MoAl (Fd-3m), (110) surface, 8.7 Å film
functional: v2-sregTM
density of states within about 0.2 eV of the Fermi level: 0.626 states/eV per atom

rhombohedral In2O6SnZn (R3), Bi_Sn, 1 of 7 replaced
functional: DFT (LDA)
remark: doubtful: the moment doesn't fit the electron count, so bands are partly filled on this k-mesh
net spin moment of the cell: 0.703 μB
largest spin moment on one atom: 0.112 μB

monoclinic CuPtZn3 (C2/c), Au_Cu, 1 of 6 replaced
functional: r²SCAN+SOC
density of states within about 0.4 eV of the Fermi level: 0.276 states/eV per atom

LaRhGa (P4/nmm), Zn substituting for Ga, 1 in 8
functional: DFT-HSE06
density of states within about 0.4 eV of the Fermi level: 0.572 states/eV per atom

hexagonal BGaMo2 (P63/mmc)
functional: DFT-r2SCAN
volume: 14 Å³/atom

tetragonal PdTa (P4/nmm), In_Pd, 1 of 16 replaced
functional: optPBE-vdW
substitution energy: 1.5 eV

BaAg2BiAs (P4/nmm)
functional: DFT-HSE06
density of states within about 0.4 eV of the Fermi level: 0.211 states/eV per atom

orthorhombic Sc7Te (Cmcm), Br_Te, 1 of 4 replaced
functional: DFT-r2SCAN
substitution energy: 0.6 eV

monoclinic ordered Cd0.5Hg0.5Se (0 1 0) surface (Cm), 6.5 Å slab
functional: DFT-PBEsol
ionization potential: 5.4 eV

Hf2Se4Te2Ti, Vac_Te^{0} (next to 1 Hf and 2 Ti) in a sheet, supercell size: 27 atoms
functional: DFT-r2SCAN
density of states within about 0.4 eV of the Fermi level: 0.389 states/eV per atom

monoclinic CdCsLiO2 (C2/m), H_i^{0}, supercell size: 30 atoms
functional: optB88-vdW
remark: doubtful
net spin moment of the cell: 0.176 μB
largest spin moment on one atom: 0.011 μB

tetragonal RbSbSr (1 0 0) surface (P4/nmm), 8.4 Å slab
functional: DFT (LDA)
ionization potential: 3.5 eV